Simulation summary

Task: estimate the HSE06 result for orthorhombic Ba4CuAuSi6 (space group No. 42).
Answer: computed bandgap 0.00 eV

Q: What does rVV10 give for orthorhombic V4Nb2MoWSe16 (space group No. 38)?
A: The D_calc is 6.186 g cm⁻³, the average nearest-neighbor distance is 2.558 angstrom, the cell parameter a is 12.90 angstrom, the unit cell dimension b is 6.813 angstrom, the c lattice constant is 11.81 angstrom and the average Se-site bond length (3 nearest neighbors) is 2.568 angstrom.

Q: What does r2SCAN give for monoclinic Sc2In2Al3N7 (space group No. 8) (-0.8% uniaxial strain along [010])?
A: The E_strain is 0.584 meV atom⁻¹ and the uniaxial stress (tension positive) is -2.032 GPa.

Task: estimate the r²SCAN+rVV10 result for trigonal Mo2Re2S3Te5 (space group No. 156) (at 2 GPa).
Answer: mean density of states in a window of roughly ±0.4 eV centred on E_F 0.386 states/eV per atom, spin polarization near the Fermi level 21.08 % and highest spin magnetic moment among all atomic sites 0.610 Bohr magnetons

Q: What does SevenNet-0 (machine-learned potential) give for Sr5Cu (space group P4/mmm)?
A: The stiffness matrix element C44 is 3.11 GPa, the ν_VRH is 0.347, the longitudinal wave velocity of the polycrystalline aggregate is 2.565 km s⁻¹, the polycrystalline shear wave velocity is 1.241 km s⁻¹ and the elastic Debye temperature θ_D is 117.7 K.

Q: What does LDA give for monoclinic Ca2Ag7AuP4 (space group No. 6) (-2.4% biaxial strain in the (001) plane)?
A: The mean density of states in a window of roughly ±0.4 eV centred on E_F is 0.197 states/eV per atom.

Q: What does r2SCAN give for tetragonal Pt5Ni (space group No. 123) (no spin)?
A: The mean density of states in a window of roughly ±0.4 eV centred on E_F is 1.492 states/eV per atom and the total energy relative to the FM-initialised calculation is 197.7 meV per Ni atom.

Task: estimate the sX-LDA result for cubic Ba2PtNiO6 (space group No. 225).
Answer: computed bandgap 0.00 eV

Task: estimate the BEEF-vdW result for hexagonal FeMg6Ge2 (space group No. 189) (-4.5% biaxial strain in the (11-20) plane).
Answer: mean density of states in a window of roughly ±0.2 eV centred on E_F 0.367 states/eV per atom, spin polarization near the Fermi level -8.83 % and highest spin magnetic moment among all atomic sites 1.993 Bohr magnetons

Task: estimate the r2SCAN result for hexagonal V2Se3Te (space group No. 187).
Answer: mean density of states in a window of roughly ±0.4 eV centred on E_F 0.325 states/eV per atom, spin polarization near the Fermi level 10.54 % and highest spin magnetic moment among all atomic sites 1.190 Bohr magnetons

Task: estimate the optB88-vdW result for TaW3C2N2 (space group Cm) (+0.8% uniaxial strain along [001]).
Answer: mean density of states in a window of roughly ±0.2 eV centred on E_F 0.231 states/eV per atom

Task: estimate the LDA result for Hf2Ta3Si4 (space group P21/c) (remark: doubtful: it includes the strain energy of another functional's geometry).
Answer: formation energy from the elements -0.81 eV per atom

In experiments on SiC (P63mc), the formation enthalpy is -65.2 kJ/mol (6H, 298 K).
Q: What does PET-OMAD-S (machine-learned potential) give for 6H-SiC (space group No. 186) (started as P63mc (form 1))?
A: The formation energy from the elements is -0.27 eV per atom.

Q: What does r2SCAN give for PdPt2AsTe (space group P21/m)?
A: The formation energy from the elements is -0.24 eV per atom.

Task: estimate the r²SCAN+rVV10 result for orthorhombic CdSnSSe (space group No. 25) (at 2 GPa).
Answer: largest S–ligand distance in the first coordination shell 2.817 angstrom and dilatation ΔV/V -4.692 %

Q: What does r2SCAN give for tetragonal NbMnSb (space group No. 129)?
A: The D_calc is 8.575 g cm⁻³, the average nearest-neighbor distance is 2.625 angstrom, the cell parameter a is 4.115 angstrom, the c lattice constant is 6.165 angstrom and the average Nb-site bond length (4 nearest neighbors) is 2.610 angstrom.